{"formula": "Cr3CoP4", "sg": "Pm", "xc": "r2SCAN meta-GGA", "elastic constant (C46) [GPa]": -9.0}
{"formula": "Mg2AgGaAl", "sg": "P21/m", "xc": "r2SCAN meta-GGA", "elastic constant (C11) [GPa]": 76.7, "elastic constant (C12) [GPa]": 48.0, "elastic constant (C13) [GPa]": 40.3, "elastic constant (C22) [GPa]": 111, "elastic constant (C23) [GPa]": 47.0, "elastic constant (C33) [GPa]": 121}
{"formula": "C7H8N2O4", "sg": "P-1", "xc": "r²SCAN+rVV10", "elastic constant (C45) [GPa]": 3.4, "elastic constant (C46) [GPa]": -2.3, "elastic constant (C56) [GPa]": -1.5}
{"formula": "BaCu2S2", "sg": "Pnma", "xc": "r2SCAN meta-GGA", "elastic constant (C11) [GPa]": 98.9, "elastic constant (C12) [GPa]": 54.3, "elastic constant (C13) [GPa]": 55.7, "elastic constant (C22) [GPa]": 128, "elastic constant (C23) [GPa]": 41.5, "elastic constant (C33) [GPa]": 132}